{"compound": "amorphous oxide of Ga and Zn in the atomic ratio 1:5", "system": "Zn atom (bonded to 4 O; 3.60 Å from the defect) at an O vacancy holding one H (charge -1; as H on metal; the missing O was bonded to 2 Ga and 1 Zn; nearest metals Ga at 1.7 Å, Zn at 1.8 Å, Ga at 2.5 Å, Zn at 3.1 Å and Zn at 3.3 Å)", "method": "r2SCAN meta-GGA", "remark": "such values missed their lab check; a learned potential made the glass; metals trap two of the electrons, and in HSE06 such forms are almost never as stable as charge +1", "quadrupole coupling C_Q of ⁶⁷Zn [MHz]": -20.4, "field-gradient asymmetry η": 0.34}
{"compound": "amorphous Ga-Zn oxide (Ga:Zn = 5:1)", "system": "Zn atom (bonded to 4 O; 3.50 Å from the defect) at interstitial H (charge -1; as H on metal; nearest metals Ga at 1.6 Å, Ga at 2.5 Å, Ga at 2.8 Å, Ga at 3.0 Å and Ga at 3.3 Å)", "method": "r2SCAN meta-GGA", "remark": "such values missed their lab check; a learned potential made the glass; usually not the lowest form at this charge; the sign means little, as η is near 1", "quadrupole coupling C_Q of ⁶⁷Zn [MHz]": -18.3, "field-gradient asymmetry η": 0.99}
{"compound": "InGaZnO4 in the amorphous phase", "system": "Zn atom (bonded to 4 O; 3.87 Å from the defect) at an O vacancy holding one H (charge -1; as H on metal; the missing O was bonded to 1 In and 2 Ga; nearest metals Ga at 1.5 Å, Zn at 1.6 Å, Zn at 2.3 Å, Ga at 2.5 Å and Ga at 3.0 Å)", "method": "r2SCAN meta-GGA", "remark": "such values missed their lab check; a learned potential made the glass; metals trap two of the electrons, and in HSE06 such forms are almost never as stable as charge +1; the sign means little, as η is near 1", "quadrupole coupling C_Q of ⁶⁷Zn [MHz]": 19.7, "field-gradient asymmetry η": 0.96}
{"compound": "non-crystalline In–Ga–Zn oxide with [In]:[Ga]:[Zn] = 1:1:4", "system": "Zn atom (bonded to 4 O at 1.88 to 2.04 Å), defect-free, melt-quenched sample 2", "method": "HSE06 on r²SCAN geometries", "remark": "such values missed their lab check; a learned potential made the glass", "quadrupole coupling C_Q of ⁶⁷Zn [MHz]": 32.5}